Computed values

Within PBE0@PBE, the (110) facet of SiTe2 in I-42d (20.0 Å film) is found to have an electron affinity of 4.0 eV.